Task: estimate the r²SCAN result for CrY₂N₄ (P2₁/m).
Answer: volume per atom 13.3 Å^3/atom

Task: estimate the r²SCAN+U result for FeMoO4F (P4/nmm).
Answer: volume per atom 13.6 Å^3/atom

Q: What does r²SCAN+rVV10 give for InAg₂Se₂S (Cc)?
A: The volume per atom is 25.6 Å^3/atom.

Task: estimate the r²SCAN result for Cu₂PtPd (Fm3̄m).
Answer: volume per atom 13.3 Å^3/atom